DFT results

formula & space group & method & result \\
\hline
tetragonal Pt$_8$Ir & I4/mmm, #139 & GGA-PBEsol & elastic constant C33 383.4 GPa; elastic constant C44 96.63 GPa; Poisson's ratio (Hill average) 0.375; longitudinal speed of sound in a polycrystal 4.332 km/s; transverse speed of sound in a polycrystal 1.938 km/s; elastic Debye temperature 264.3 K \\
tetragonal Al$_3$Ni$_2$Ru$_3$Ti$_2$ & P4mm, #99 & GGA-PBEsol & elastic constant C33 373.2 GPa; elastic constant C44 97.96 GPa; Poisson's ratio (Hill average) 0.275; longitudinal speed of sound in a polycrystal 6.752 km/s; transverse speed of sound in a polycrystal 3.764 km/s; elastic Debye temperature 529.0 K \\
tetragonal Pd$_2$Zr$_3$Ti & P4mm, #99 & GGA-PBEsol & elastic constant C33 163.1 GPa; elastic constant C44 70.62 GPa; Poisson's ratio (Hill average) 0.335; longitudinal speed of sound in a polycrystal 5.096 km/s; transverse speed of sound in a polycrystal 2.538 km/s; elastic Debye temperature 320.8 K \\
trigonal CrCdTlCl$_6$ & P312, #149 & GGA-PBEsol & elastic constant C33 20.35 GPa; elastic constant C44 8.75 GPa; largest spin moment on one atom 2.725 μB; Poisson's ratio (Hill average) 0.338; longitudinal speed of sound in a polycrystal 2.879 km/s; transverse speed of sound in a polycrystal 1.426 km/s \\
tetragonal AlMoHf$_6$ & I4/mmm, #139 & GGA-PBEsol & elastic constant C33 157.6 GPa; elastic constant C44 83.27 GPa; Poisson's ratio (Hill average) 0.308; longitudinal speed of sound in a polycrystal 3.983 km/s; transverse speed of sound in a polycrystal 2.097 km/s; elastic Debye temperature 258.2 K \\
tetragonal Ag$_2$Mg$_4$Ca & P4$_2$/mnm, #136 & GGA-PBEsol & elastic constant C33 75.41 GPa; elastic constant C44 33.92 GPa; Poisson's ratio (Hill average) 0.287; longitudinal speed of sound in a polycrystal 4.538 km/s; transverse speed of sound in a polycrystal 2.479 km/s; elastic Debye temperature 292.1 K \\
tetragonal MoHfSb & I4/mmm, #139 & HSE & elastic constant C33 241.7 GPa; elastic constant C44 27.26 GPa; Poisson's ratio (Hill average) 0.306 \\
trigonal Zn$_2$LaSrSi$_2$ & P$\bar{3}$m1, #164 & WC & elastic constant C33 93.91 GPa; elastic constant C44 47.20 GPa; Poisson's ratio (Hill average) 0.201; longitudinal speed of sound in a polycrystal 5.173 km/s; transverse speed of sound in a polycrystal 3.164 km/s; elastic Debye temperature 367.9 K \\
tetragonal ZrSc$_4$ & I4/m, #87 & GGA-PBEsol & elastic constant C33 88.45 GPa; elastic constant C44 43.02 GPa; Poisson's ratio (Hill average) 0.287; longitudinal speed of sound in a polycrystal 5.143 km/s; transverse speed of sound in a polycrystal 2.811 km/s; elastic Debye temperature 327.9 K \\
CoPt3Se6 & R-3 & GGA-PBEsol & elastic constant C33 51.18 GPa; elastic constant C44 19.67 GPa; highest zone-centre vibration of the computed cell 233.0 cm⁻¹; Poisson's ratio (Hill average) 0.321; longitudinal speed of sound in a polycrystal 3.156 km/s; transverse speed of sound in a polycrystal 1.620 km/s \\
rutile-type ruthenia & - & GGA-PBEsol & elastic constant C33 578.8 GPa; elastic constant C44 115.5 GPa; Poisson's ratio (Hill average) 0.346 \\
hexagonal Al$_3$AuY$_3$Ge$_2$ & P$\bar{6}$2m, #189 & GGA-PBEsol & elastic constant C33 175.1 GPa; elastic constant C44 73.88 GPa; Poisson's ratio (Hill average) 0.280; longitudinal speed of sound in a polycrystal 4.880 km/s; transverse speed of sound in a polycrystal 2.699 km/s; elastic Debye temperature 330.9 K \\
Zr6Ga2P & P-62m & r²SCAN & elastic constant C33 200.0 GPa; elastic constant C44 81.54 GPa; Poisson's ratio (Hill average) 0.257; longitudinal speed of sound in a polycrystal 5.774 km/s; transverse speed of sound in a polycrystal 3.301 km/s; elastic Debye temperature 402.1 K \\
rhombohedral AgIr$_3$Sc$_4$ & R$\bar{3}$m, #166 & GGA-PBEsol & elastic constant C33 245.7 GPa; elastic constant C44 46.45 GPa; Poisson's ratio (Hill average) 0.354; longitudinal speed of sound in a polycrystal 4.561 km/s; transverse speed of sound in a polycrystal 2.167 km/s; elastic Debye temperature 282.9 K \\
tetragonal SrB$_2$C$_2$ & I4/mcm, #140 & HSE & elastic constant C33 159.4 GPa; elastic constant C44 59.79 GPa; Poisson's ratio (Hill average) 0.208; longitudinal speed of sound in a polycrystal 8.449 km/s; transverse speed of sound in a polycrystal 5.130 km/s; elastic Debye temperature 740.5 K \\
rhombohedral In$_2$YRbI$_6$ & R3, #146 & r²SCAN & elastic constant C33 11.28 GPa; elastic constant C44 4.60 GPa; Poisson's ratio (Hill average) 0.422; longitudinal speed of sound in a polycrystal 1.833 km/s; transverse speed of sound in a polycrystal 0.672 km/s; elastic Debye temperature 62.35 K \\
BaPdAlSi2 & I-4m2 & GGA-PBEsol & elastic constant C33 143.1 GPa; elastic constant C44 61.54 GPa; Poisson's ratio (Hill average) 0.257; longitudinal speed of sound in a polycrystal 5.290 km/s; transverse speed of sound in a polycrystal 3.026 km/s; elastic Debye temperature 371.9 K \\
tetragonal Ni$_4$Ru & I4/m, #87 & GGA-PBEsol & elastic constant C33 344.0 GPa; elastic constant C44 166.2 GPa; Poisson's ratio (Hill average) 0.303; longitudinal speed of sound in a polycrystal 6.375 km/s; transverse speed of sound in a polycrystal 3.391 km/s; elastic Debye temperature 508.1 K \\
Sc4Ru3Si & P4/mmm & GGA-PBEsol & elastic constant C33 218.5 GPa; elastic constant C44 60.68 GPa; Poisson's ratio (Hill average) 0.307; longitudinal speed of sound in a polycrystal 5.844 km/s; transverse speed of sound in a polycrystal 3.084 km/s; elastic Debye temperature 406.1 K \\
tetragonal Zn$_2$AuLaGe & I4mm, #107 & GGA-PBEsol & elastic constant C33 127.0 GPa; elastic constant C44 42.32 GPa; Poisson's ratio (Hill average) 0.321; longitudinal speed of sound in a polycrystal 3.964 km/s; transverse speed of sound in a polycrystal 2.038 km/s; elastic Debye temperature 251.9 K \\
tetragonal RhLa$_3$Se$_2$ & I4/mmm, #139 & GGA-PBEsol & elastic constant C33 163.5 GPa; elastic constant C44 25.16 GPa; Poisson's ratio (Hill average) 0.309; longitudinal speed of sound in a polycrystal 4.033 km/s; transverse speed of sound in a polycrystal 2.119 km/s; elastic Debye temperature 235.5 K \\
rhombohedral Al$_3$RhHf$_2$ & R$\bar{3}$m, #166 & GGA-PBEsol & elastic constant C33 285.6 GPa; elastic constant C44 92.77 GPa; Poisson's ratio (Hill average) 0.249 \\
Hf3Zr3CoSb2 & P-62m & HSE & elastic constant C33 214.6 GPa; elastic constant C44 99.00 GPa; Poisson's ratio (Hill average) 0.239 \\
MgLa2Zn4Si3 & P-4m2 & HSE & elastic constant C33 132.7 GPa; elastic constant C44 59.29 GPa; Poisson's ratio (Hill average) 0.220 \\
trigonal SnGa$_2$Co$_2$ & P$\bar{3}$m1, #164 & GGA-PBEsol & elastic constant C33 291.5 GPa; elastic constant C44 50.20 GPa; Poisson's ratio (Hill average) 0.312 \\
rhombohedral InRuZr$_6$ & R$\bar{3}$, #148 & GGA-PBEsol & elastic constant C33 188.8 GPa; elastic constant C44 47.43 GPa; Poisson's ratio (Hill average) 0.298; longitudinal speed of sound in a polycrystal 4.732 km/s; transverse speed of sound in a polycrystal 2.537 km/s; elastic Debye temperature 307.1 K \\
hexagonal Mn$_5$Si & P$\bar{6}$2m, #189 & GGA-PBEsol & elastic constant C33 523.9 GPa; elastic constant C44 72.37 GPa; Poisson's ratio (Hill average) 0.361; longitudinal speed of sound in a polycrystal 7.197 km/s; transverse speed of sound in a polycrystal 3.353 km/s; elastic Debye temperature 513.6 K \\
trigonal Ti$_2$HfSe$_6$ & P$\bar{3}$1m, #162 & rVV10 & elastic constant C33 43.27 GPa; elastic constant C44 12.13 GPa; Poisson's ratio (Hill average) 0.248 \\
tetragonal Mn$_2$VNb & P4/mmm, #123 & r²SCAN & elastic constant C33 474.1 GPa; elastic constant C44 80.11 GPa; Poisson's ratio (Hill average) 0.302; longitudinal speed of sound in a polycrystal 6.897 km/s; transverse speed of sound in a polycrystal 3.676 km/s; elastic Debye temperature 520.7 K \\
trigonal SnSc$_2$MgO$_6$ & P$\bar{3}$m1, #164 & GGA-PBEsol & elastic constant C33 125.5 GPa; elastic constant C44 47.04 GPa; Poisson's ratio (Hill average) 0.335; longitudinal speed of sound in a polycrystal 6.444 km/s; transverse speed of sound in a polycrystal 3.214 km/s; elastic Debye temperature 465.5 K \\
tetragonal LaMg$_5$Sr$_4$ & P4/mmm, #123 & GGA-PBEsol & elastic constant C33 32.67 GPa; elastic constant C44 23.66 GPa; Poisson's ratio (Hill average) 0.239; longitudinal speed of sound in a polycrystal 3.812 km/s; transverse speed of sound in a polycrystal 2.233 km/s; elastic Debye temperature 227.7 K \\
Hf2PdNiSi2 & R3m & HISS & elastic constant C33 303.2 GPa; elastic constant C44 81.12 GPa; Poisson's ratio (Hill average) 0.283; longitudinal speed of sound in a polycrystal 5.451 km/s; transverse speed of sound in a polycrystal 2.998 km/s; elastic Debye temperature 387.0 K \\